Calculated properties

Crystal; Symmetry; System; Method; Remark; Result
amorphous Al₂O₃ bearing 7.2 OH per nm², with adsorbed H₂; -; coverage 0.90 per nm², intact; r2SCAN+rVV10; "one small patch, and a learned potential made the glass; the surface is metastable, as it has a lower form"; "surface distortion energy 0.00 eV; adsorbate preparation energy 0.00 eV; interaction energy between the distorted adsorbate and distorted surface -0.13 eV; adsorption energy contribution from nonlocal vdW correlation -0.07 eV; ZPE change on adsorption 0.08 eV; highest harmonic vibrational frequency of the adsorbate 4297 cm^-1"
LuNi₄Sn; F-43m, No. 216; r2SCAN structure; LAK + Boltzmann transport with a constant mean free path; the same calculation in r2SCAN missed its lab check; "295 K Hall concentration (unsigned, from the mean Hall coefficient) 3.53 ×10²² cm⁻³; μH(295 K) per nm of mean free path 1.15 cm² V⁻¹ s⁻¹"
amorphous ZrO2 on amorphous Al2O3; -; "O atom (bonded to 3 Al at 1.75 to 1.98 Å; 4.5 Å from the defect's centre; 1.9 Å into the amorphous Al2O3 from the interface) at an O vacancy (charge 0; 0.6 Å into the amorphous ZrO2 from the interface) in a stack"; HSE06 ΔSCF; "atoms' shifts narrowly missed their lab check; one small model of the interface"; EB(O 1s, with defect) − EB(O 1s, same atom without defect) -0.03 eV
gas-phase DEA channel BCl(NH₂)₂ + e⁻ → BCl(NH₂) + NH₂⁻; -; -; B2GP-PLYP-D3(BJ)//ωB97X-D3(BJ); not checked against measurements; thermochemical onset at 0 K 4.80 eV
clean Mo(110) single-crystal surface; -; ordered monolayer of the phosphonic acid C11H23O3P (R-PO(OH)2 → RPO3H* + ½ H2, R = undec-10-enyl), 4.09 molecules per nm², 2 per cell; BEEF-vdW on rev-vdW-DF2 geometries; not checked against measurements; "reaction energy per molecule relative to the uncoated surface and gas-phase molecules (negative = favorable) -2.92 eV; work function Φ of the uncoated substrate 4.80 eV"
free-standing wz-GaN(11-20) (bulk space group P6_3mc, thickness of 7 cation layers); -; bare; one-shot HSE06 on r2SCAN+rVV10 orbitals and geometries; "not checked against measurements; the k-mesh can miss a band edge"; electron affinity (EA) based on the bulk conduction band edge, averaged over the top and bottom surfaces 3.51 eV
freestanding 1T-PtSe₂ monolayer with one H adatom; -; -; r2SCAN+rVV10; such values missed their lab check; "E(1+/0) - E_VBM 0.50 eV; E_CBM - E(1+/0) 1.07 eV; ε(+1/0) vs. vacuum -5.45 eV; E(0/1-) - E_VBM 1.51 eV; E_CBM - E(0/1-) 0.06 eV; ε(0/-1) vs. vacuum -4.44 eV"
InP (indium monophosphide); -; Sb_In center, neutral; DFT (r2SCAN); -; Sb off-centering distance d_off 0.00 angstrom